Computed values

Ti15Ga5Sn4 (space group I4/mcm) by r2SCAN => bulk elastic modulus 116 GPa
Ba4Ti3O10 (space group Cmce) by HSE06 => magnetization M 0.00 μB per atom
La2Bi (space group I4/mmm) by r²SCAN+rVV10 => magnetization M 0.31 μB per atom
spinel zinc thioaluminate by r2SCAN => elastic shear modulus 51 GPa, Young's modulus 129 GPa
InSn4Te (space group R-3m) by r2SCAN => heat of formation -0.15 eV atom⁻¹
GeTa2O6 (space group Cc) by r2SCAN => elastic shear modulus 73 GPa, Young's modulus 186 GPa
Al2Ge2O7 (space group C2/c) by r2SCAN => elastic shear modulus 67 GPa, Young's modulus 171 GPa
AuTaO4 (space group Cmmm) by r2SCAN => D_calc 8.73 g/cm³, energy above the lowest-energy combination of other phases 129 meV per atom, cohesive energy of the solid 5.52 eV atom⁻¹
AgIrO2 (space group R-3m), (0001) surface plane by r2SCAN (remark: may be polar) => specific surface energy 0.67 J m⁻²
Cs8Li4Ga3AlAs8 (space group C2), (100) surface plane by HSE06, as a correction to r²SCAN+rVV10 => HSE06 ionization potential 1.42 eV, EA (HSE06, most stable surface) -0.09 eV
Ca3Ga2Sn3O12 (space group I41/acd) by r2SCAN => D_calc 5.22 g/cm³, energy above the lowest-energy combination of other phases 10 meV per atom, cohesive energy of the solid 5.19 eV atom⁻¹
InGaSe3 (space group R3m) by r²SCAN+rVV10 => E_exfol 20.6 meV Å⁻²
InSbO2F4 (space group P2/c) by r²SCAN+rVV10 => heat of formation -2.29 eV atom⁻¹
GdBi11Ge12Te36 (space group P3) by r²SCAN+rVV10 => D_calc 6.42 g/cm³, energy above the lowest-energy combination of other phases 30 meV per atom, cohesive energy of the solid 3.07 eV atom⁻¹
Hf2NbC3 (space group P63mc) by r2SCAN => D_calc 11.17 g/cm³, cohesive energy of the solid 7.88 eV atom⁻¹, DOS at EF 0.274 per eV per atom
Pt12AlSn11Te12 (space group P1) by r²SCAN+rVV10 => bulk elastic modulus 112 GPa